* Sc4Ir2Au (space group R-3m, rhombohedral), Mg dopant on a Sc site (MgSc) (11-fold site), 1/16 substitution: r2SCAN lattice parameter a 4.587 Å, cell length c 22.04 Å, mean distance between the dopant and its 11 nearest neighbours 2.972 Å, volume change per atom -0.572 %
* Hf2Ge (space group I4/mcm, tetragonal), Nb dopant on a Hf site (NbHf), 1/16 substitution: r2SCAN lattice parameter a 6.562 Å, cell length c 5.275 Å, mean distance between the dopant and its 15 nearest neighbours 3.175 Å, volume change per atom -0.837 %
* Ag2TeS2Se (space group Cc, monoclinic): r2SCAN lattice parameter a 6.966 Å, unit-cell edge length b 11.78 Å, cell length c 8.023 Å
* MgHgZnSe3 (space group P3m1, trigonal), In dopant on a Hg site (InHg), 1/4 substitution: r2SCAN lattice parameter a 4.204 Å, cell length c 10.37 Å, mean distance between the dopant and its 4 nearest neighbours 2.635 Å, volume change per atom 1.366 %
* Mo3Ir (space group Pm-3n), Cd substituting for Ir, 1 in 8: r2SCAN lattice parameter a 4.980 Å, mean distance between the dopant and its 12 nearest neighbours 2.817 Å, volume change per atom 0.756 %
* Cu2ZnSnSe4 (space group I-42m), Cl substituting for Se, 1 in 16: r2SCAN lattice parameter a 5.713 Å, cell length c 11.42 Å, mean distance between the dopant and its 4 nearest neighbours 2.618 Å, volume change per atom 0.696 %
* Mo3ReS7Te (space group Pm, monoclinic): r²SCAN+rVV10 lattice parameter a 5.574 Å, unit-cell edge length b 3.228 Å, cell length c 12.72 Å
* La2Si2O7 (space group P1, triclinic), F dopant on an O site (FO) (site 11 of 14), 1/28 substitution: r2SCAN lattice parameter a 6.806 Å, unit-cell edge length b 6.992 Å, cell length c 7.049 Å, mean dopant–nearest-neighbour distance 1.636 Å, volume change per atom 0.876 %
* tetragonal perovskite SrHfO3, C dopant on an O site (CO) (6-fold site), 1/18 substitution: r2SCAN lattice parameter a 5.735 Å, cell length c 8.446 Å, mean distance between the dopant and its 2 nearest neighbours 2.235 Å, volume change per atom 1.557 %
* Rb2CdPb (space group Cmcm, orthorhombic), Sb dopant on a Pb site (SbPb), 1/8 substitution: r2SCAN lattice parameter a 11.45 Å, unit-cell edge length b 8.958 Å, cell length c 6.655 Å, mean distance between the dopant and its 2 nearest neighbours 2.847 Å, volume change per atom -0.994 %
* Zr3Pd5 (space group P4/mmm, tetragonal): r2SCAN lattice parameter a 3.461 Å, cell length c 11.73 Å, density ρ 9.526 g/cm³, mean NN distance 2.797 Å, average nearest-neighbor distance around Zr (CN = 14) 3.044 Å
* MgGa2Se2Te2 (space group P1, triclinic), Al dopant on a Mg site (AlMg), 1/5 substitution: r2SCAN lattice parameter a 5.842 Å, unit-cell edge length b 5.972 Å, cell length c 7.097 Å, mean distance between the dopant and its 4 nearest neighbours 2.538 Å, volume change per atom -0.988 %
* Sn3Sb2Se6 (space group P-31m): PBEsol lattice parameter a 6.976 Å, cell length c 7.286 Å, density ρ 5.806 g/cm³, mean NN distance 2.907 Å, closest atom–atom distance 2.883 Å
* In7N2P3As2 (space group Cm, monoclinic): r2SCAN lattice parameter a 13.33 Å, unit-cell edge length b 4.039 Å, cell length c 12.00 Å, β (conventional cell) 94.91 degrees
* Mg2YIn3 (space group C2/m), Zn substituting for In (next to 4 In, 4 Mg and 4 Y), 1 in 18: r2SCAN lattice parameter a 4.539 Å, unit-cell edge length b 13.86 Å, cell length c 4.460 Å, mean distance between the dopant and its 12 nearest neighbours 3.210 Å, volume change per atom -0.828 %
* Na2LiIrCl6 (space group R3, rhombohedral), Pb dopant on a Na site (PbNa) (site 1 of 2), 1/8 substitution: r2SCAN lattice parameter a 6.482 Å, cell length c 20.00 Å, mean distance between the dopant and its 6 nearest neighbours 2.902 Å, volume change per atom 2.333 %